Calculated properties

| Formula | Symmetry | Case | Method | Remark | Density of states within about 0.4 eV of the Fermi energy [states/eV per atom] |
|---|---|---|---|---|---|
| orthorhombic H₂I₃ | No. 43 | S_{I} defect (site 1 of 2), 1 out of 18 | HSE06+D3(BJ) | doubtful | 0.293 |
| tetragonal BaMg₂InGa | No. 107 | neutral V_{Mg} defect, 25-atom host supercell | HSE06 | - | 0.485 |